Computed values

[PBEsol on HSE06 geometries] rutile (TiO2), Os-for-Ti substitution (Os_Ti), charge +1, spin 3/2, about D2h symmetry, nucleus: Ti with 6 O at 1.89 to 2.01 Å, 3.02 Å from the atom with the most spin, mean of 2 alike: net spin on the atom (in its Voronoi cell) = 0.020 electrons
[r²SCAN on HSE06 geometries] β-Si3N4 (P6_3/m, #176), Rh-for-Si substitution (Rh_Si), charge 0, spin 1/2, about Cs symmetry, nucleus: Si with 4 N at 1.69 to 1.74 Å, 3.13 Å from the atom with the most spin, mean of 2 alike: net spin on the atom (in its Voronoi cell) = 0.010 electrons
[PBEsol on HSE06 geometries] ferroelectric orthorhombic HfO2, pair made of a F-for-O substitution and a F-for-O substitution (F_O–F_O), charge +1, spin 1/2, on the O site with 3 Hf at a mean 2.10 Å and the O site with 3 Hf at a mean 2.10 Å, about C1 symmetry, nucleus: F with 3 Hf at 2.14 to 2.31 Å, part of the defect, 2.31 Å from the atom with the most spin (remark: this charge is never the stable one; the electron may be partly the host's own): net spin on the atom (in its Voronoi cell) = 0.064 electrons
[hybrid DFT (HSE06)] GaAs, pair made of a Be-for-Ga substitution and an O-for-As substitution (Be_Ga–O_As), charge -1, spin 1/2, about Cs symmetry, nucleus: As with 4 Ga at 2.46 Å, 6.21 Å from the atom with the most spin, mean of 2 alike (remark: this charge is never the stable one): net spin on the atom (in its Voronoi cell) = 0.017 electrons, net s spin on the atom (in its PAW sphere) = 0.003 electrons, net p spin on the atom (in its PAW sphere) = 0.007 electrons
[r²SCAN on HSE06 geometries] monoclinic ZrO2 (P21/c), Cl on O's site next to Nb on Zr's site, charge +1, spin 1/2, on the O site with 3 Zr at a mean 2.09 Å, about C1 symmetry, nucleus: Nb with 6 O at 2.03 to 2.20 Å and 1 Cl at 2.37 Å, part of the defect and with the most spin: net spin on the atom (in its Voronoi cell) = 0.704 electrons
[r²SCAN on HSE06 geometries] α-Al2O3 (R-3c, #167), Mo-for-Al substitution (Mo_Al), charge +2, spin 1/2, about C1 symmetry, nucleus: Mo with 6 O at 1.81 to 2.02 Å, part of the defect and with the most spin: net spin on the atom (in its Voronoi cell) = 0.777 electrons
[PBEsol on HSE06 geometries] 3C-SiC, Sc-for-Si substitution (Sc_Si), 3C polytype, charge 0, spin 1/2, about C3v symmetry, nucleus: Si with 4 C at 1.87 to 1.88 Å, 1.87 Å from the atom with the most spin, mean of 3 alike: net spin on the atom (in its Voronoi cell) = 0.007 electrons
[hybrid DFT (HSE06)] HfZrO4 (Pc, #7), pair made of a La-for-Hf substitution and the H interstitial (La_Hf–H_i), polar orthorhombic phase, Hf and Zr in alternate (001) planes, charge +1, spin 1/2, about C1 symmetry, nucleus: La with 8 O at 2.30 to 2.94 Å and 1 H at 2.92 Å, part of the defect, 2.31 Å from the atom with the most spin (remark: a lower, rearranged state exists): net spin on the atom (in its Voronoi cell) = 0.031 electrons, net s spin on the atom (in its PAW sphere) = 0.004 electrons, net p spin on the atom (in its PAW sphere) = 0.019 electrons, net d spin on the atom (in its PAW sphere) = 0.006 electrons, net f spin on the atom (in its PAW sphere) = 0.005 electrons
[hybrid DFT (HSE06)] Ge, C–vacancy pair (C_Ge–V_Ge), at the measured lattice, charge -1, spin 1/2, about Cs symmetry, nucleus: Ge with 1 C at 1.99 Å and 3 Ge at 2.48 to 2.51 Å, 1.99 Å from the atom with the most spin, mean of 3 alike (remark: sensitive to the k-mesh): net spin on the atom (in its Voronoi cell) = -0.012 electrons, net s spin on the atom (in its PAW sphere) = -0.004 electrons, net p spin on the atom (in its PAW sphere) = -0.019 electrons, net d spin on the atom (in its PAW sphere) = 0.010 electrons
[PBEsol on HSE06 geometries] Si, pair made of a S substitutional and a S substitutional (S_Si–S_Si), charge +1, spin 1/2, about D3d symmetry, nucleus: Si with 1 S at 2.30 Å and 3 Si at 2.33 to 2.36 Å, with the most spin, mean of 6 alike (remark: probably depends on the cell's size; sensitive to the k-mesh): net spin on the atom (in its Voronoi cell) = 0.043 electrons
[DD-PBE0 on HSE06 geometries] InP, pair made of a P antisite on the In site and an In-site vacancy (P_In–V_In), charge 0, spin 1/2, about Cs symmetry, nucleus: In with 4 P at 2.55 to 2.57 Å, 2.55 Å from the atom with the most spin (remark: a lower, rearranged state exists): net spin on the atom (in its Voronoi cell) = 0.003 electrons
[hybrid DFT (HSE06)] GaP, Au-for-Ga substitution (Au_Ga), charge +1, spin 3/2, about Td symmetry, nucleus: P with 3 Ga at 2.36 to 2.37 Å and 1 Au at 2.42 Å, 2.42 Å from the atom with the most spin, mean of 4 alike (remark: the ground state is unsure): net spin on the atom (in its Voronoi cell) = 0.344 electrons, net s spin on the atom (in its PAW sphere) = 0.010 electrons, net p spin on the atom (in its PAW sphere) = 0.195 electrons, net d spin on the atom (in its PAW sphere) = 0.004 electrons
[hybrid DFT (HSE06)] monoclinic Ga2O3, pair made of a Ca-for-Ga substitution and a Fe-for-Ga substitution (Ca_Ga–Fe_Ga), charge +1, spin 3/2, on the Ga site with 6 O at a mean 2.00 Å and the Ga site with 6 O at a mean 2.00 Å, about C1 symmetry, nucleus: Fe with 6 O at 1.74 to 1.96 Å, part of the defect and with the most spin (remark: the ground state is unsure): net spin on the atom (in its Voronoi cell) = 2.811 electrons, net s spin on the atom (in its PAW sphere) = 0.015 electrons, net p spin on the atom (in its PAW sphere) = 0.028 electrons, net d spin on the atom (in its PAW sphere) = 2.748 electrons
[r²SCAN on HSE06 geometries] AlN, pair made of a Ti-for-Al substitution and the H interstitial (Ti_Al–H_i), charge -1, spin 1/2, about Cs symmetry, nucleus: Al with 4 N at 1.83 to 1.91 Å, 3.17 Å from the atom with the most spin, mean of 2 alike: net spin on the atom (in its Voronoi cell) = 0.007 electrons
[DD-PBE0 on HSE06 geometries] rutile SnO2 (P4_2/mnm, #136), pair made of a N-for-O substitution and a N-for-O substitution (N_O–N_O), charge 0, spin 1, about C2h symmetry, nucleus: Sn with 6 O at 2.04 to 2.07 Å, 4.71 Å from the atom with the most spin, mean of 2 alike: net spin on the atom (in its Voronoi cell) = -0.001 electrons
[hybrid DFT (HSE06)] c-In2O3, pair made of a Ti-for-In substitution and an O self-interstitial (Ti_In–O_i), charge +2, spin 1/2, on the In site with 6 O at a mean 2.19 Å, about C1 symmetry, nucleus: Ti with 7 O at 1.91 to 2.13 Å, part of the defect, 2.13 Å from the atom with the most spin: net spin on the atom (in its Voronoi cell) = -0.017 electrons, net s spin on the atom (in its PAW sphere) = -0.001 electrons, net p spin on the atom (in its PAW sphere) = -0.002 electrons, net d spin on the atom (in its PAW sphere) = -0.017 electrons